First-principles data

Formula  System  Functional  Remark  Result
α-cristobalite SiO2(101) with 4.9 single silanols per nm²  O atom (in C12H29HfO4; bonded to H, C and Hf; donating an H bond to O) of reacted Hf(OiPr)4 (turned into C12H29HfO4 (with H from the slab, on O)), coverage 0.61 per nm²  r2SCAN on r2SCAN+rVV10 geometries  other products may be lower  net Bader charge of the oxygen atom in the ground state -1.24 e; final-state Bader charge of O, including the core-hole charge -0.80 e; increase in the adsorbate's Bader electron population with the core hole (an overestimate of the charge transfer) 0.09
hydroxylated (-111) surface of monoclinic HfO2 with 2.3 terminal and 2.3 bridging OH groups per nm²  surface O atom (bonded to 2 H and Hf; donating an H bond to O; 0.4 Å above the adsorbate-free surface's top heavy atom) beside reacted tBuCOOH (split into C5H9O2 (on Hf) and H (on O)), adsorbate coverage of 0.76 per nm²  r2SCAN on r2SCAN+rVV10 geometries  other products may be lower  net Bader charge of the oxygen atom in the ground state -1.35 e; final-state Bader charge of O, including the core-hole charge -0.91 e
amorphous Al2O3 with 7.2 OH per nm²  surface O atom (bonded to H and Al; level with the surface's top heavy atom; one of 2 alike)  r2SCAN on r2SCAN+rVV10 geometries  one small patch, and a learned potential made the glass; the surface is metastable, as it has a lower form  net Bader charge of the oxygen atom in the ground state -1.46 e; final-state Bader charge of O, including the core-hole charge -0.82 e; range of initial-state O 1s core-level shifts among like atoms (max − min) 0.13 eV